Calculated properties

crystal; system; method; remark; result
distorted bare cubic TaN(100) surface; "reaction Hf(NMe2)4 → Hf(NMe2)3* + NMe2* (Hf(NMe2)4 = tetrakis(dimethylamido)hafnium) at a full inhibitor layer of aniline (bound by aniline → C6H6N* + ½ H2; 3.9 per nm²), 1.54 nm² cell"; r²SCAN+rVV10; "not checked against measurements; a structure isn't fully relaxed; from a constrained structure, not a true saddle; its electronic state is in doubt; the ideal slab's distortion is peculiar to this cell"; "transition-state energy relative to the separated reactants 3.31 eV; activation energy Ea referenced to the adsorbed state 4.13 eV; change in transition-state energy due to the inhibitor (inhibited − uninhibited, most favorable site on each) 6.64 eV"
amorphous Al₂O₃ with 7.2 OH per 100 Å² of surface; "reaction [C6H6N]* + WOCl4 → Cl* + [C6H6N]WOCl3 at a full inhibitor layer of aniline (bound by aniline + OH* → C6H6N* + H2O; 4.5 per nm²), 1.11 nm² cell"; optB88-vdW//r²SCAN+rVV10; "not checked against measurements; from a constrained structure, not a true saddle; one patch of a glass that a learned potential made; the constraint may raise the top; the slab has a lower form"; "transition-state energy relative to the separated reactants 1.75 eV; activation energy Ea referenced to the adsorbed state 2.43 eV"
amorphous RuO₂ film on Ru(0001) bearing 3.8 OH/nm² (model of the native oxide on Ru); reaction O-H* + HfCp2Cl2 → O-Hf(C5H5)2Cl* + HCl (HfCp2Cl2 = dichlorobis(cyclopentadienyl)hafnium), 1.57 nm² cell; RPBE//r²SCAN+rVV10; "r2SCAN+rVV10 missed its lab check on barriers; a lower path may exist; its electronic state is in doubt; one patch of a glass that a learned potential made"; transition-state energy relative to the separated reactants 1.47 eV
amorphous HfO₂ with 6.7 OH per 100 Å² of surface; "reaction O-H* + Hf(OiPr)4 → O-Hf(OiPr)3* + iPrOH (Hf(OiPr)4 = tetraisopropoxohafnium) at a full inhibitor layer of aniline (bound by aniline + OH* → C6H6N* + H2O; 4.2 per nm²), 1.19 nm² cell"; HSE06-D3(BJ)//r²SCAN+rVV10; "not checked against measurements; a surface atom is drawn up, over an unknown barrier; an unconfirmed saddle; one patch of a glass that a learned potential made"; "transition-state energy relative to the separated reactants 0.85 eV; change in transition-state energy due to the inhibitor (inhibited − uninhibited, most favorable site on each) 3.55 eV"
Ru(0001)-(2×2)-O (0.25 ML, hcp sites); "reaction O-[C3H9Si]* + Hf(NMe2)4 → O-Hf(NMe2)3* + [C3H9Si]NMe2 (Hf(NMe2)4 = tetrakis(dimethylamido)hafnium) at a full inhibitor layer of (dimethylamino)trimethylsilane (bound by SiMe3(NMe2) → SiC3H9* + C2H6N*; 1.1 per nm²), 1.76 nm² cell"; r²SCAN+rVV10; "not checked against measurements; a higher saddle may lie on the way; an unconfirmed saddle"; "transition-state energy relative to the separated reactants -0.60 eV; activation energy Ea referenced to the adsorbed state 0.42 eV"
bare molybdenum(110); "reaction MoCl5 → MoCl4* + Cl* at a full inhibitor layer of octylphosphonic acid (bound by OctPO3H2 → PC8H18O3* + ½ H2; 5.9 per nm²), 1.54 nm² cell"; optB88-vdW//r²SCAN+rVV10; "not checked against measurements; from a constrained structure, not a true saddle"; transition-state energy relative to the separated reactants 7.40 eV
bare tungsten(110); "reaction Hf(NMe2)4 → C8H23HfN4* + H* (by C-H scission; Hf(NMe2)4 = tetrakis(dimethylamido)hafnium) at a full inhibitor layer of dichlorodimethylsilane (bound by SiMe2Cl2 → SiC2H6* + 2 Cl*; 2.0 per nm²), less one molecule per cell,, 1.48 nm² cell"; r²SCAN+rVV10; not checked against measurements; "transition-state energy relative to the separated reactants -0.73 eV; activation energy Ea referenced to the adsorbed state 0.37 eV; change in transition-state energy due to the inhibitor (inhibited − uninhibited, most favorable site on each) 2.89 eV; ΔE, separated reactants → adsorbed products -1.03 eV"
bare copper(110); "reaction MoCl5 → MoCl5* (between the inhibitors) at a full inhibitor layer of butanethiol (bound by BuSH → C4H9S* + ½ H2; 5.6 per nm²), less one molecule per cell,, 1.08 nm² cell"; r²SCAN+rVV10; "not checked against measurements; the inhibitors move aside, over an unknown barrier; the top may be a constrained point on the way into the layer"; transition-state energy relative to the separated reactants -1.32 eV
amorphous SiO₂ with 4.1 OH per 100 Å² of surface; "reaction O-H* + SiH2I2 → O-SiH2I* + HI at a full inhibitor layer of (dimethylamino)trimethylsilane (bound by SiMe3(NMe2) + H* → SiC3H9* + C2H7N; 2.8 per nm²), less one molecule per cell,, 1.45 nm² cell"; r²SCAN+rVV10; "not checked against measurements; from a constrained structure, not a true saddle; one patch of a glass that a learned potential made; the slab has a lower form"; "transition-state energy relative to the separated reactants 0.40 eV; activation energy Ea referenced to the adsorbed state 0.92 eV; change in transition-state energy due to the inhibitor (inhibited − uninhibited, most favorable site on each) 0.23 eV"
amorphous TiO₂ with adsorbed O-MoH(C₅H₅)₂* (OH density 4.1 per nm²) from the reaction of molybdenocene dihydride with O-H* that releases H₂; reaction MoH(C5H5)2* + H2 → MoH2(C5H5)* + CpH, 1.46 nm² cell; r²SCAN+rVV10; "not checked against measurements; a lower path may exist; one patch of a glass that a learned potential made; the reference surface relaxed to a lower form; the surface rearranged as it relaxed"; transition-state energy relative to the separated reactants 1.56 eV
bare Co(0001); "reaction [C3H9O3Si]* + HfCl4 → Cl* + [C3H9O3Si]HfCl3* at a full inhibitor layer of trimethoxy(propyl)silane (bound by Si(nPr)(OMe)3 → SiC6H15O3* + ½ H2; 1.4 per nm²), less one molecule per cell,, 1.47 nm² cell"; r²SCAN+rVV10; "not checked against measurements; a higher saddle may lie on the way; from a constrained structure, not a true saddle"; transition-state energy relative to the separated reactants -2.36 eV
OH-terminated wz-CoO(0001), 5.7 bridge-bonded OH per nm², a model for cobalt's native oxide; "reaction HfCl4 → HfCl3* + Cl* at a full inhibitor layer of butylphosphonic acid (bound by BuPO3H2 → PC4H10O3* + H*; 2.8 per nm²), 1.40 nm² cell"; r²SCAN+rVV10; "not checked against measurements; a higher saddle may lie on the way; from a constrained structure, not a true saddle"; "transition-state energy relative to the separated reactants -1.06 eV; activation energy Ea referenced to the adsorbed state 0.42 eV; change in transition-state energy due to the inhibitor (inhibited − uninhibited, most favorable site on each) 1.70 eV"
bare TiN(100) surface; "reaction [C2H2N3]* + Mo(CO)6 → [C2H2N3]Mo(CO)5* + CO at a full inhibitor layer of 1,2,4-triazole (bound by triazole → C2H2N3* + ½ H2; 5.6 per nm²), 1.78 nm² cell"; r²SCAN+rVV10; "not checked against measurements; from a constrained structure, not a true saddle"; "transition-state energy relative to the separated reactants 0.57 eV; activation energy Ea referenced to the adsorbed state 1.24 eV"
amorphous WO₃ slab with a surface OH density of 4.1 per nm², modeling the native oxide on tungsten; "reaction O-H* + Ru(tmm)(CO)3 → O-Ru(CO)3(tmm·H)* (Ru(tmm)(CO)3 = tricarbonyl(trimethylenemethane)ruthenium) at a full inhibitor layer of 3-hexyne (bound by hexyne + H* → C6H11*; 2.7 per nm²), less one molecule per cell,, 1.46 nm² cell"; HSE06-D3(BJ)//r²SCAN+rVV10; "not checked against measurements; one patch of a glass that a learned potential made"; "transition-state energy relative to the separated reactants 0.53 eV; activation energy Ea referenced to the adsorbed state 1.27 eV; change in transition-state energy due to the inhibitor (inhibited − uninhibited, most favorable site on each) 0.35 eV; ΔE, separated reactants → adsorbed products -0.13 eV"
amorphous Si₃N₄ with 4.3×10¹⁴ cm⁻² NH₂ and 4.3×10¹⁴ cm⁻² NH; "reaction N-H* + MoO2Cl2 → N-MoO2Cl* + HCl at a full inhibitor layer of octylphosphonic acid (bound by OctPO3H2 + NH2* → PC8H18O3* + NH3; 4.3 per nm²), less one molecule per cell,, 1.16 nm² cell"; r²SCAN+rVV10; "not checked against measurements; an unconfirmed saddle; its edge-sharing tetrahedra may be unusually reactive; one patch of a glass that a learned potential made; the reference layer relaxed to a lower form; the slab has a lower form"; "transition-state energy relative to the separated reactants 0.80 eV; activation energy Ea referenced to the adsorbed state 1.35 eV"
Si₀.₅Ge₀.₅(100):OH,H with OH on Si and H on Ge in each dimer, alternating sides along the row; "reaction O-[C3H9Si]* + Ru(EtCp)2 → O-Ru(EtCp)* + [C3H9Si]EtCp (Ru(EtCp)2 = bis(ethylcyclopentadienyl)ruthenium) at a full inhibitor layer of (dimethylamino)trimethylsilane (bound by SiMe3(NMe2) + H* → SiC3H9* + C2H7N; 3.3 per nm²), 1.22 nm² cell"; rev-vdW-DF2//r²SCAN+rVV10; "not checked against measurements; from a constrained structure, not a true saddle; one random arrangement of the alloy"; "transition-state energy relative to the separated reactants 6.05 eV; activation energy Ea referenced to the adsorbed state 6.54 eV"
bare NiAl(110) surface; "reaction Hf(NMe2)4 → Hf(NMe2)3* + NMe2* (Hf(NMe2)4 = tetrakis(dimethylamido)hafnium) at a full inhibitor layer of butanethiol (bound by BuSH → C4H9S* + ½ H2; 6.5 per nm²), 0.92 nm² cell"; rev-vdW-DF2//r²SCAN+rVV10; "not checked against measurements; a surface atom is drawn up, over an unknown barrier; an inhibitor lifts off the surface, over an unknown barrier; an unconfirmed saddle; includes a rearrangement of the surface"; "transition-state energy relative to the separated reactants 1.44 eV; change in transition-state energy due to the inhibitor (inhibited − uninhibited, most favorable site on each) 2.85 eV"